Simulation summary

At the GGA-PBEsol level, Y$_2$HfO$_5$ (Cmcm) shows a formation energy of -3.7 eV/atom. According to MS2, neutral Rh$_\text{Nb}$ in NbRhNi$_4$ (F-43m) (24-atom supercell, elemental reference states) (remark: doubtful: it includes the strain energy of another functional's geometry) has a formation energy of 1.8 eV. At the HSE06 level, Ca$_\text{Li}$ in LiWF$_6$ (Fm-3m) (1 in every 4 substituted) (remark: doubtful: the average over energy may be far from the value at the Fermi level itself, and can even change the other way) shows a density of states within about 0.4 eV of the Fermi level of 0.361 states/eV per atom. According to r²SCAN, the (11-20) face of ordered Sn$_{0.25}$Ge$_{0.75}$ (R3m) (6.3-Å-thick slab passivated with hydrogen) has a distance between the film's outermost nuclei other than H of 4.285 Å and a shortest distance between two atoms other than H of 2.442 Å. At the PBE0 level, Ga$_\text{B}$ (site 1 of 2) in boron disulfide (P2$_1$/c) (1 in every 16 substituted) shows a computed widest gap near the Fermi level of 4.000 eV and a computed gap between filled and empty levels of 4.000 eV. At the HISS level, the (001) face of Ti$_2$TaMo$_6$ (C2/m) (thickness t = 8.2 Å) (remark: doubtful: it includes the strain energy of another functional's geometry) shows a surface energy of 3.2 J/m2. According to r²SCAN, neutral V$_\text{Pt}$ (next to 3 Ga, 4 Pt and 4 Y) in Y$_2$Pt$_3$PdGa$_2$ (P3m1) (32-atom supercell, elemental reference states) has a formation energy of 1.7 eV. According to HSE06, N$_\text{O}$ (site 4 of 4) in ordered HfSn$_{0.5}$Ge$_{0.5}$O$_4$ (Cmm2) (1 in every 32 substituted) has a computed widest gap near the Fermi level of 3.386 eV, a computed gap between filled and empty levels of 3.386 eV, a net spin moment of the cell of 1 μB and a largest spin moment on one atom of 0.733 μB. According to GGA-PBEsol, ordered Ca$_2$Pb$_3$As$_3$O$_{12}$Br$_{0.5}$Cl$_{0.5}$ (P-3) has a density of 6.067 g/cm³, a mean distance to the nearest neighbour of 1.933 Å, a lattice constant a of 10.24 Å, a lattice constant c of 7.085 Å, a mean distance from Cl to its 14 nearest neighbours of 3.276 Å and a mean distance from Br to its 14 nearest neighbours of 3.333 Å. At the GAM level, the (11-20) face of LaZnSi (P-6m2) (thickness t = 10.4 Å) (remark: doubtful: it includes the strain energy of another functional's geometry) shows a surface energy of 1.1 J/m2. According to PBEsol+DMFT, Ca$_2$Ru$_2$O$_7$ (Imma) has a largest lasting moment of a d shell in the paramagnet of 2.298 μB and a largest instantaneous moment of a d shell of 2.634 μB. At the PET-OMat-S (machine-learned potential) level, Al$_\text{Zn}$ (next to 3 S and 1 Te) in ordered ZnS$_{0.25}$Se$_{0.25}$Te$_{0.5}$ (R3m) (1 in every 16 substituted) shows a substitution energy of 0.4 eV. At the vdW-DF2 level, neutral V$_\text{Zn}$ (site 2 of 2) in Pd$_5$AgZn$_4$ (P4/mmm) (40 atoms per supercell) shows a density of states within about 0.4 eV of the Fermi level of 0.266 states/eV per atom. According to GGA-PBEsol, the (101) face of Ge$_2$Si (I4$_1$/amd) (11.6-Å-thick slab passivated with hydrogen) has an ionization energy of 4.4 eV. At the optB86b-vdW+SOC level, the (11-20) face of U$_2$AsN$_2$ (P-3m1) (thickness t = 7.6 Å) (remark: doubtful) shows a work function of 3.3 eV. According to HSE06, the (101) face of Cu$_2$ZnCl$_4$ (I-42m) (thickness t = 14.2 Å) has a computed band gap of 3.4 eV. According to r²SCAN, SrPd2As2P2 (Immm) has a formation energy of -0.6 eV/atom. At the GGA-PBEsol level, Ru$_2$IrCo$_3$ (Amm2) shows a density of states within about 0.4 eV of the Fermi level of 1.327 states/eV per atom, a spin polarisation near the Fermi level of 4.31 % and a largest spin moment on one atom of 0.525 μB. At the MACE-MPA-0 (machine-learned potential) level, the (11-20) face of La$_2$Zr$_3$Zn$_2$ (R3m) (thickness t = 7.6 Å) shows a surface energy of 1.0 J/m2. According to GGA-PBEsol, neutral V$_\text{Cd}$ in cadmium oxide (Fm-3m) (32-atom supercell, O-rich conditions) has a formation energy of 1.7 eV. At the r2SCANh level, BaSr$_2$Pb$_2$Nb$_4$O$_{15}$ (P3m1) shows a computed band gap of 4.0 eV. According to r2SCAN+rVV10, the (100) face of Hf$_2$TiCrN$_4$ (I-4m2) (thickness t = 10.9 Å) (remark: doubtful: it includes the strain energy of another functional's geometry) has a surface energy of 1.7 J/m2. According to GGA-PBEsol, Hg4ZnSe4Te (Imm2) has a formation energy of -0.2 eV/atom. According to r2SCAN+rVV10, the (110) face of Pb$_4$SnS$_5$ (I4/m) (thickness t = 19.7 Å) has an electron affinity of 3.5 eV. At the GGA-PBEsol level, the (001) face of Ti$_3$Rh$_2$Pt$_2$ (C2/m) (thickness t = 6.3 Å) shows a computed band gap of 0.0 eV. At the PET-MAD-S 1.6 (machine-learned potential) level, Ga$_3$PtAg$_{12}$ (Im-3m) shows a formation energy of 0.0 eV/atom. At the r2SCAN+rVV10 level, a sheet of GeS (P3m1) (5 layers) shows a cleavage energy of 0.4 J/m2. According to MEAM (force field), TiNi$_3$Al$_4$ (I4/mmm) (remark: doubtful: it relaxed to a cell whose proportions differ from the given one's by over 8%; without LO-TO splitting) has a highest zone-center phonon frequency of 440 cm-1. At the PBEsol+D3(BJ) level, Si substituting for As (site 2 of 3) in Ga6As5Sb (Pmm2) (1 in 20) (remark: doubtful: it includes the strain energy of another functional's geometry) shows a substitution energy of 0.9 eV. At the rev-vdW-DF2 level, In substituting for Al in Sc3CoAl3Sn2 (P31m) (1 in 9) shows a density of states within about 0.4 eV of the Fermi level of 0.465 states/eV per atom. At the r2SCAN+SOC level, the (110) surface of B19 WIr (Pmma) (8.2 Å film) shows a surface energy of 3.5 J/m2. At the TPSS level, La$_4$B$_2$O$_2$N$_3$ (Cm) (remark: doubtful: it includes the strain energy of another functional's geometry) shows an energy of mixing from La4B2N5 and La4B2O5 in the C2/m structure of -28.84 meV/atom.